Computed values

* magnesium gallium nitride (Mg3GaN) in No. 221: GGA-PBEsol electrical resistivity due to phonon scattering at 300 K along the least resistive direction 14.68 uOhm cm, ratio of the resistivity along the least conductive direction to that along the most conductive 1.00, Ziman resistivity ρe-ph at T = 77 K 1.85 uOhm cm, temperature coefficient of resistivity (TCR) due to electron-phonon scattering at 300 K 0.393 % per K, Drude transport lifetime τtr at T = 300 K 14.2 fs, unscreened plasma energy ħω_p calculated with the PBEsol functional 4.84 eV
* V-Mn-Fe compound VMnFe6 in No. 123: GGA-PBEsol electrical resistivity due to phonon scattering at 300 K along the least resistive direction 12.19 uOhm cm, mean spin polarisation of the phonon-limited current -5 %, unsigned mean current spin polarisation with phonon scattering alone 5 %, phonon-limited current spin polarization P, maximized over direction 20 %
* RbZr5N6 in P-3m1: r²SCAN electrical resistivity due to phonon scattering at 300 K along the least resistive direction 46.68 uOhm cm, ratio of the resistivity along the least conductive direction to that along the most conductive 72.91, Ziman resistivity ρe-ph at T = 77 K (r²SCAN) 7.70 uOhm cm, r2SCAN relative temperature coefficient of the electron-phonon resistivity, d(ln ρ)/dT, at 300 K 0.410 % per K, Drude relaxation time at 300 K (r2SCAN) 3.8 fs, ħω_p (r²SCAN) 4.29 eV
* scandium magnesium nitride (ScMg9N2) in No. 160: r²SCAN electrical resistivity due to phonon scattering at 300 K along the least resistive direction 7.47 uOhm cm, ratio of the resistivity along the least conductive direction to that along the most conductive 17.86, Ziman resistivity ρe-ph at T = 77 K (r²SCAN) 1.35 uOhm cm, r2SCAN relative temperature coefficient of the electron-phonon resistivity, d(ln ρ)/dT, at 300 K 0.384 % per K, Drude relaxation time at 300 K (r2SCAN) 21.9 fs, ħω_p (r²SCAN) 4.52 eV
* RbAgAu4 in Cmmm: r²SCAN electrical resistivity due to phonon scattering at 300 K along the least resistive direction 7.87 uOhm cm, ratio of the resistivity along the least conductive direction to that along the most conductive 3.58, Ziman resistivity ρe-ph at T = 77 K (r²SCAN) 3.05 uOhm cm, r2SCAN relative temperature coefficient of the electron-phonon resistivity, d(ln ρ)/dT, at 300 K 0.339 % per K, Drude relaxation time at 300 K (r2SCAN) 13.4 fs, ħω_p (r²SCAN) 5.26 eV
* Co-Zn compound Co3Zn in No. 221: GGA-PBEsol electrical resistivity due to phonon scattering at 300 K along the least resistive direction 8.31 uOhm cm, mean spin polarisation of the phonon-limited current 90 %, unsigned mean current spin polarisation with phonon scattering alone 90 %, phonon-limited current spin polarization P, maximized over direction 90 %
* Mn-Fe-Al compound Mn2Fe3Al3 in No. 12: GGA-PBEsol electrical resistivity due to phonon scattering at 300 K along the least resistive direction 23.99 uOhm cm, mean spin polarisation of the phonon-limited current 46 %, unsigned mean current spin polarisation with phonon scattering alone 46 %, phonon-limited current spin polarization P, maximized over direction 77 %
* titanium vanadium boride (TiV2B4) in No. 71: r²SCAN electrical resistivity due to phonon scattering at 300 K along the least resistive direction 9.94 uOhm cm, ratio of the resistivity along the least conductive direction to that along the most conductive 1.18, Ziman resistivity ρe-ph at T = 77 K (r²SCAN) 0.41 uOhm cm, r2SCAN relative temperature coefficient of the electron-phonon resistivity, d(ln ρ)/dT, at 300 K 0.509 % per K, Drude relaxation time at 300 K (r2SCAN) 40.1 fs, ħω_p (r²SCAN) 3.33 eV